Relaxed structures from a DFT study of the reaction IrCl3* → IrCl2* + Cl* on Si-terminated IrSi(011) (axes b < a < c) precovered with 3.8 N(CH3)2 per nm²

They can include metastable forms and reference structures, such as a clean host or a free molecule. Learned potentials proposed many of the starting structures, and made any amorphous part.

A slab (C12H36Ir48N6Si48), relaxed in rev-vdW-DF2 with the first 48 atoms held:
150
Lattice="13.176 0 0 -5.5698 11.9409 0 0 0 25" pbc="T T F"
Si 6.923 2.416 6
Si -0.296 2.818 6
Si 2.237 5.401 6
Si 8.194 5.803 6
Si -2.449 8.386 6
Si 3.507 8.788 6
Si 6.04 11.371 6
Si -1.179 11.774 6
Ir 0.398 0.6 6.788
Ir 4.62 2.107 6.788
Ir 8.888 3.585 6.788
Ir -0.066 5.092 6.788
Ir 4.201 6.571 6.788
Ir 8.423 8.078 6.788
Ir -0.485 9.556 6.788
Ir 3.737 11.063 6.788
Ir 6.696 0.194 7.05
Ir 10.963 1.672 7.05
Ir 2.009 3.179 7.05
Ir 6.277 4.657 7.05
Ir -2.677 6.164 7.05
Ir 1.59 7.643 7.05
Ir 5.812 9.15 7.05
Ir -3.096 10.628 7.05
Si 2.703 0.961 7.837
Si 8.66 1.364 7.837
Si 11.193 3.947 7.837
Si 3.973 4.349 7.837
Si 6.506 6.932 7.837
Si -0.713 7.334 7.837
Si 1.82 9.917 7.837
Si 7.777 10.319 7.837
Si 12.434 0.724 8.916
Si 5.215 1.126 8.916
Si 7.747 3.709 8.916
Si 0.528 4.111 8.916
Si 3.061 6.694 8.916
Si 9.018 7.096 8.916
Si -1.625 9.68 8.916
Si 4.331 10.082 8.916
Ir 10.131 0.415 9.704
Ir 1.222 1.894 9.704
Ir 5.444 3.401 9.704
Ir 9.712 4.879 9.704
Ir 0.758 6.386 9.704
Ir 5.025 7.864 9.704
Ir -3.929 9.371 9.704
Ir 0.339 10.849 9.704
Ir 7.514 1.499 9.881
Ir -1.375 2.96 9.884
Ir 2.835 4.499 9.892
Ir 7.116 5.956 9.909
Ir -1.862 7.471 9.88
Ir 2.424 8.933 9.883
Ir 6.63 10.462 9.901
Ir -2.254 11.921 9.893
Si 3.504 2.27 10.69
Si 9.509 2.638 10.719
Si -1.181 5.253 10.7
Si 4.817 5.631 10.73
Si 7.315 8.25 10.718
Si 0.127 8.612 10.714
Si 2.623 11.222 10.71
Si -4.544 11.594 10.711
Si 0.116 2.082 11.921
Si 6.114 2.462 11.876
Si 8.617 5.069 11.931
Si 1.394 5.497 11.932
Si 3.898 8.089 11.874
Si -3.295 8.465 11.922
Si -0.759 11.028 11.931
Si 5.192 11.457 11.935
Ir 6.839 0.248 12.491
Ir 10.954 1.839 12.52
Ir 2.14 3.266 12.471
Ir -2.521 6.233 12.486
Ir 1.579 7.821 12.516
Ir 5.966 9.225 12.537
Ir -3.104 10.781 12.522
Ir 6.273 4.793 12.567
Ir 4.143 1.29 12.725
Ir 8.349 2.827 12.728
Ir -0.527 4.281 12.708
Ir 7.986 7.274 12.733
Ir -1.032 8.795 12.726
Ir 3.28 10.263 12.726
Ir 7.476 11.795 12.721
Ir 3.671 5.855 12.788
Si 4.365 3.578 13.363
Si 5.663 7.012 13.377
Si 9.031 0.611 13.62
Si 1.852 0.987 13.613
Si 10.341 3.991 13.606
Si -0.328 6.569 13.602
Si 8.19 9.59 13.632
Si 0.97 9.951 13.618
H 8.215 5.044 15.176
H -0.919 11.279 15.223
N 9.223 0.547 15.35
H -0.375 1.152 15.302
N 1.719 1.282 15.322
N 10.158 4.243 15.319
H 1.519 5.213 15.284
N -0.145 6.496 15.33
N 0.824 10.114 15.346
H 5.361 11.26 15.27
N 8.273 9.559 15.374
H -2.93 10.271 15.41
H 3.763 1.705 15.59
H -1.906 7.581 15.643
H 6.326 8.804 15.644
H 7.628 1.883 15.661
H -1.035 3.659 15.673
H 2.606 9.052 15.692
C 9.022 4.921 15.914
C 0.453 1.223 16.022
C 1.008 5.899 15.977
C -0.153 10.994 15.958
C 4.757 11.813 16.005
C -3.691 9.882 16.101
C 8.433 1.387 16.227
C 2.833 1.644 16.174
C 11.237 3.938 16.234
C -0.97 7.34 16.171
C 7.241 8.991 16.221
C 1.872 9.664 16.24
H 9.306 5.926 16.287
H 1.744 6.656 16.311
H 0.313 11.923 16.34
H -0.475 8.292 16.429
H 10.982 0.596 16.524
H 0.313 2.134 16.633
H -3.283 8.984 16.605
H 0.396 0.353 16.706
H 9.053 2.169 16.701
H 2.659 2.624 16.661
H 7.571 8.038 16.682
H 2.405 10.517 16.694
H 8.617 4.347 16.769
H -0.656 10.495 16.81
H 4.397 11.091 16.764
H 10.974 3.097 16.909
H -1.695 4.808 16.867
H 0.693 5.319 16.866
H -3.884 10.638 16.886
H 7.971 0.791 17.037
H 2.982 0.892 16.973
H 6.992 9.692 17.042
H -1.228 6.819 17.113
H 1.456 9.053 17.064
